HSE06-D3(BJ)//r²SCAN+rVV10 predicts that the reaction Fe(NH3)2* + 2 Cl* → Fe vacancy + FeCl2(NH3)2(g) at a top Fe atom (originally bonded to 5 Cl) on FeCl2(10-14) (1.50 nm² cell) (remark: not checked against measurements; includes a rearrangement of the surface; the vacancy's form may be peculiar to r2SCAN+rVV10) has a desorption energy of the etch product of 3.21 eV.

r²SCAN+rVV10 predicts that the reaction Ga(CF3COO)2* + F* → Ga vacancy + GaF(CF3COO)2(g) at a top Ga atom (originally bonded to 3 F and 2 O) on fluorinated β-Ga2O3(010), with 11.6 F per nm² (1.37 nm² cell) (remark: not checked against measurements; the surface is metastable, as it has a lower form) has a desorption energy of the etch product of 5.99 eV.

HSE06-D3(BJ)//r²SCAN+rVV10 predicts that the reaction Hf(Me2amd)3* + F* → HfF(Me2amd)3(g) (Me2amd = N,N'-dimethylacetamidinate) at the added Hf atom (originally bonded to 6 F) on HfF4(100) plus one HfF4 unit (1.52 nm² cell) (remark: not checked against measurements; a state may be metastable) has a desorption energy of the etch product of 3.40 eV.

RPBE//r²SCAN+rVV10 predicts that the reaction Al(py)2* + 3 F* → Al vacancy + AlF3(py)2(g) (py = pyridine) at a top Al atom (originally bonded to 5 F) on α-AlF3(11-20) (1.39 nm² cell) (remark: not checked against measurements; a state may be metastable) has a desorption energy of the etch product of 1.35 eV.

ωB97M-V//r²SCAN+rVV10 gives the reaction Hf(NH2)* + 3 Cl* → Hf vacancy + HfCl3(NH2)(g) at a top Hf atom (originally bonded to 4 O and 3 Cl) on chlorinated monoclinic HfO2(-111), with 9.2 Cl per nm² (1.31 nm² cell) (remark: not checked against measurements; a state may be metastable; includes the strain of a crowded layer; may include a rearrangement of the surface) a desorption energy of the etch product of 2.43 eV.

HSE06-D3(BJ)//r²SCAN+rVV10 predicts that the reaction Sn(dmae)2* + 2 F* → Sn vacancy + SnF2(dmae)2(g) (dmae = 2-dimethylaminoethoxide) at a top Sn atom (originally bonded to 5 O and 1 F) on fluorinated rutile SnO2(110) (9.3 F/nm²) (1.29 nm² cell) (remark: not checked against measurements; a ligand is more a radical than an anion; a state may be metastable; its electronic state is in doubt; sensitive to the slab's thickness) has a desorption energy of the etch product of 3.12 eV.

rev-vdW-DF2//r²SCAN+rVV10 gives the reaction Ti(NMe2)* + 3 F* → Ti vacancy + TiF3(NMe2)(g) at a top Ti atom (originally bonded to 4 O and 2 F) on fluorinated anatase TiO2(101), with 10.3 F per nm² (1.16 nm² cell) (remark: not checked against measurements) a desorption energy of the etch product of 3.31 eV.

HSE06-D3(BJ)//r²SCAN+rVV10 gives the reaction Zr(DME)* + 4 F* → Zr vacancy + ZrF4(DME)(g) (DME = 1,2-dimethoxyethane) at a top Zr atom (originally bonded to 6 F) on β-ZrF4(100) surface (1.54 nm² cell) (remark: not checked against measurements) a desorption energy of the etch product of 3.39 eV.

r²SCAN+rVV10 gives the reaction Sn(CH3COO)4* → Sn vacancy + Sn(CH3COO)4(g) at a top Sn atom (originally bonded to 6 F) on SnF4(001) (1.65 nm² cell) (remark: not checked against measurements) a desorption energy of the etch product of 4.16 eV.

RPBE//r²SCAN+rVV10 gives the reaction Cu(PEt3)* + 2 Cl* → Cu vacancy + CuCl2(PEt3)(g) at a top Cu atom (originally bonded to 4 Cl) on CuCl2(001) (1.67 nm² cell) (remark: not checked against measurements; a lower magnetic state may exist; a state may be metastable; its electronic state is in doubt) a desorption energy of the etch product of -0.09 eV.

ωB97M-V//r²SCAN+rVV10 gives the reaction Hf(OCH3)3* + F* → Hf vacancy + HfF(OCH3)3(g) at a top Hf atom (originally bonded to 6 F; already out on the surface, 6.3 Å from its lattice site) on fluorinated monoclinic HfO2(-111), with 18.3 F per nm² (in a rebuilt form of the surface, 1.31 nm² cell) (remark: not checked against measurements; includes a rearrangement of the surface; the surface has many rebuilt forms, and lower ones may exist; the surface is metastable, as it has a lower form) a desorption energy of the etch product of 3.47 eV.

r²SCAN+rVV10 predicts that the reaction Sc(PMe3)2* + 3 F* → Sc vacancy + ScF3(PMe3)2(g) at a top Sc atom (originally bonded to 6 F) on ScF3(100) (6-fold coordinated site) (1.62 nm² cell) (remark: not checked against measurements; a state may be metastable; includes a rearrangement of the surface; the vacancy's form may be peculiar to r2SCAN+rVV10) has a desorption energy of the etch product of 3.65 eV.

RPBE//r²SCAN+rVV10 gives the reaction CoCl2(PMe3)* + 2 H* (on O) → Co vacancy holding 2 H + CoCl2(PMe3)(g) at a top Co atom (originally bonded to 5 O) on clean CoO(100) (1.42 nm² cell) (remark: not checked against measurements; a structure isn't fully relaxed; another spin state is close in energy; includes a rearrangement of the surface) a desorption energy of the etch product of 0.96 eV.

HSE06-D3(BJ)//r²SCAN+rVV10 gives the reaction Cu(CH3COO)* → Cu vacancy + Cu(CH3COO)(g) at a top Cu atom (originally bonded to 3 Cl) on CuCl(110) (1.60 nm² cell) (remark: not checked against measurements; the whole slab distorted, so it may not be the real surface) a desorption energy of the etch product of 2.94 eV.

r²SCAN+rVV10 predicts that the reaction Ga(PMe3)2* + 3 F* → Ga vacancy + GaF3(PMe3)2(g) at a top Ga atom (originally bonded to 5 F) on amorphous GaF3 (1.39 nm² cell) (remark: not checked against measurements; one site of one small amorphous model) has a desorption energy of the etch product of 4.26 eV.

rev-vdW-DF2//r²SCAN+rVV10 predicts that the reaction CaH2* → Ca vacancy + CaH2(g) at a top Ca atom (originally bonded to 7 F) on CaF2(111) (1.52 nm² cell) (remark: not checked against measurements) has a desorption energy of the etch product of 5.63 eV.

ωB97M-V//r²SCAN+rVV10 gives the reaction Mg(CH3COO)2* → Mg vacancy + Mg(CH3COO)2(g) at a top Mg atom (originally bonded to 5 Cl) on MgCl2(10-14) (1.56 nm² cell) (remark: not checked against measurements) a desorption energy of the etch product of 3.41 eV.

rev-vdW-DF2//r²SCAN+rVV10 predicts that the reaction Cu(PMe3)* + I* → Cu vacancy + CuI(PMe3)(g) at a top Cu atom (originally bonded to 3 I) on CuI(110) (1.52 nm² cell) (remark: not checked against measurements; includes a rearrangement of the surface; the vacancy's form may be peculiar to r2SCAN+rVV10) has a desorption energy of the etch product of 2.21 eV.

ωB97M-V//r²SCAN+rVV10 gives the reaction AlCl* + 2 F* → Al vacancy + AlF2Cl(g) at a top Al atom (originally bonded to 3 F and 3 O) on fluorinated α-Al2O3(0001), with 10.2 F per nm² (in a rebuilt form of the surface, 1.37 nm² cell) (remark: not checked against measurements; the surface has many rebuilt forms, and lower ones may exist) a desorption energy of the etch product of 4.86 eV.

ωB97M-V//r²SCAN+rVV10 predicts that the reaction Mn(HCOO)* + Cl* → Mn vacancy + MnCl(HCOO)(g) at a top Mn atom (originally bonded to 5 Cl) on MnCl2(10-14) (1.58 nm² cell) (remark: not checked against measurements) has a desorption energy of the etch product of 3.11 eV.

rev-vdW-DF2//r²SCAN+rVV10 gives the reaction Sc(hfac)3* + 3 H* (on O) → Sc vacancy holding 3 H + Sc(hfac)3(g) at a top Sc atom (originally bonded to 5 O) on bare bixbyite Sc2O3(111) surface (1.67 nm² cell) (remark: not checked against measurements; a state may be metastable; crowded by its periodic images; the last uptake includes an O atom's return to its site) a desorption energy of the etch product of 4.02 eV.

RPBE//r²SCAN+rVV10 predicts that the reaction Hf(acac)4* → Hf vacancy + Hf(acac)4(g) at a top Hf atom (originally bonded to 6 F) on a-HfOF2 (1.39 nm² cell) (remark: not checked against measurements; a state may be metastable; crowded by its periodic images; one site of one small amorphous model) has a desorption energy of the etch product of -2.57 eV.

rev-vdW-DF2//r²SCAN+rVV10 gives the reaction Fe(CH3COO)2* → Fe(CH3COO)2(g) at the added Fe atom (originally bonded to 4 Fe) on Fe(110) with an adatom (1.44 nm² cell) (remark: not checked against measurements; a state may be metastable; its electronic state is in doubt) a desorption energy of the etch product of 4.03 eV.

r²SCAN+rVV10 gives the reaction La(SCH3)* + 2 Cl* → La vacancy + LaCl2(SCH3)(g) at a top La atom (originally bonded to 8 Cl) on LaCl3(10-10) (1.96 nm² cell) (remark: not checked against measurements) a desorption energy of the etch product of 5.36 eV.